Computed values

Within transition-state theory on RPBE//r2SCAN+rVV10, the etch step (*Ge)2SiCl2 + H(g) → (*Ge)SiHCl2 + *Ge• (H• breaking the Si-Ge back bond, from the Si side; once the site has reacted with 1 Cl2) on Si0.5Ge0.5(100)-(2×1), with one Cl on each dimer atom (at a site with one Si that starts bonded to Cl at 2.03, Cl at 2.09, Ge at 2.37 and Ge at 2.43 Å, whose 2.43 Å bond breaks, 1.22 nm² cell) (remark: r2SCAN+rVV10 missed its lab check on barriers; a lower path may exist; for an etchant aimed at that atom, though a free one may go elsewhere; includes the strain of a crowded layer; one random arrangement of the alloy; semilocal DFT tends to lower or remove radicals' barriers; the saddle may be that of another motion) is found to have a log₁₀ of the barrier-crossing rate (s⁻¹ per free site) from the gas phase at 25 °C and 1 Torr of -0.2, a log₁₀ of the barrier-crossing rate (s⁻¹ per free site) from the gas phase at 250 °C and 1 Torr of 2.1 and a log₁₀ of the barrier-crossing rate (s⁻¹ per free site) from the gas phase at 600 °C and 1 Torr of 3.3.

Interstitial phosphorus (P_i) diffusion in titanium monosilicide (TiSi) (Pnma, orthorhombic) was studied in r2SCAN meta-GGA (remark: not checked against measurements), where its migration energy Em along [010] excluding zero-point energy equals 1.44 eV and its ZPE-corrected diffusion barrier along [010] equals 1.43 eV.

the gas-phase oxidative addition of Cl2 to Pt(CH3)2(CO)2 to form Pt(CH3)2Cl2(CO)2 was studied in ωB97X-D3(BJ), where its q_Hirshfeld(Pt) in the first reactant equals 0.27 e, its length of the reacting Cl–Cl bond in the second reactant equals 1.98 angstrom, its order of the reacting chlorine-chlorine bond in the second reactant from Mayer analysis equals 1.10 and its reaction-site Cl charge in the second reactant from Hirshfeld population analysis equals 0 e.

A Zn atom (neighbours O at 1.92, 1.98, 1.99 and 1.99 Å; nearest metal Zn at 2.97 Å; 4.12 Å from the defect) at an O vacancy holding one H (charge 0; as H on metal; the missing O was bonded to 2 Ga and 1 Zn; nearest metals Ga at 1.9 Å, Ga at 2.0 Å, Zn at 3.4 Å, Ga at 3.7 Å and Ga at 3.7 Å) in amorphous Ga-Zn oxide (Ga:Zn = 1:1) was studied in LAK on r2SCAN geometries (remark: not checked against measurements; a learned potential made the glass; the isotropic part lacks core polarization; this form is never the stable one in HSE06), where its zinc-67 isotropic hyperfine constant equals 8.1 MHz, its principal value of A(⁶⁷Zn) with the smallest magnitude equals 7.8 MHz, its ⁶⁷Zn hyperfine principal value (intermediate in magnitude) equals 8.0 MHz and its zinc-67 principal hyperfine parameter A of largest magnitude equals 8.6 MHz.

Within transition-state theory on r2SCAN+rVV10, the reaction O-Ni(C5H5)* + H2O → O-Ni(OH)* + CpH (co-reactant's ligand exchange; following O-H* + NiCp2 → O-Ni(C5H5)* + CpH; the grafted Ni is bonded to one O of the surface) on α-cristobalite SiO2(101) with 4.9 single Si-OH groups per nm² (1.63 nm² surface cell) (remark: this method missed its lab check on barriers; a higher saddle may lie on the way; the products lie above the transition state) is found to have a log k (base 10, s⁻¹) referenced to the adsorbed state, T = 300 °C of 3.3 and a log k (base 10, s⁻¹) referenced to the adsorbed state, T = 400 °C of 4.7.

Within harmonic transition-state theory on RPBE//rev-vdW-DF2, bond cleavage in CH3CH2OH* to yield CH3CHOH* and H* on Rh(111) with an acetylacetonate adlayer of 1.9 ligands nm⁻² (1.57 nm² cell, acac: acetylacetonate) (remark: any barrier to entering the layer is left out) is found to have a log10 γ (reaction probability per gas-phase collision with the surface, no blocking by the layer, 300 °C) of -14.1.

the reaction Hf(CH3O)(MeCp)2(NH2)* → Hf(CH3O)(MeCp)2(NH)* + H* on Hf/N-terminated HfN(100) was studied in rev-vdW-DF2 (remark: this method puts whole depositions too far uphill), where its ΔrE for separately adsorbed species equals 0.09 eV.

Within rev-vdW-DF2, an ordered monolayer of the sulfonic acid C18H38O3S (R-SO3H → RSO3* + ½ H2, R = octadecyl) on pristine Ta(110) (areal density 3.72 nm⁻², 2-molecule supercell) (remark: this kind of calculation missed its lab check; such tilts were far too large) is found to have a mean chain tilt from the substrate normal of 48 deg.

Within binary-encounter-Bethe (BEB) theory on G0W0 levels//ωB97X-D3(BJ), gaseous ScBr2(NH2) (name: amidodibromoscandium) (remark: not checked against measurements) is found to have an electron-impact total ionization cross section (TICS) at 100 eV of 14.3 Å², an electron-impact total ionization cross section (TICS) at 200 eV of 10.9 Å², an electron-impact total ionization cross section (TICS) at 500 eV of 6.25 Å² and an electron-impact total ionization cross section (TICS) at 1000 eV of 3.75 Å².

Si3H8(ads) → SiH3SiH2SiH2(ads) + H(ads) on MoSi2(112) (tetragonal, Si termination, Br precoverage 6.5 nm⁻²) (surface cell area 1.24 nm²) was studied in RPBE//rev-vdW-DF2 (remark: the layer has a lower arrangement that the search missed; the surface itself rearranges; the layer rearranges into a higher form than its reference, and a lower one may exist), where its TS energy vs. gas-phase reactant equals 2.11 eV.

the gas-phase protolysis MoO(NH2)Cl3 + NH3 → MoO(NH2)2Cl2 + HCl was studied in ωB97X-D3(BJ), where its molar reaction entropy ΔrS at T = 298 K and p = 1 bar equals -22.6 J/(mol K) and its ΔZPVE from reactants to products equals -4.0 kJ mol⁻¹.

Within PBE0-D3(BJ)/SMD//B3LYP-D4, the aqueous-phase reaction between HF and Si(OH)2(OSiH3)(CH2NH2) forming SiF(OH)2(CH2NH2) and SiH3(OH) (in pure water, 1 M undissociated molecules, continuum solvation only) (remark: checked against only a few measurements; the continuum hydrates HF too weakly) is found to have a free-energy change ΔG from reactants to products at 25 °C of -29.4 kJ mol⁻¹.